Calculated properties

ordered Sc0.5In0.5N (No. 156) | GGA-PBEsol | lattice constant a 3.536 Å | lattice constant c 5.460 Å | density 5.274 g/cm³ | mean distance to the nearest neighbour 2.111 Å | shortest distance between two atoms 2.094 Å
ordered Sc0.5Al0.5N (No. 123) | DFT-LDA (remark: doubtful: it includes the strain energy of another functional's geometry) | energy of mixing from ScN and AlN in the Fm-3m structure 192.1 meV/atom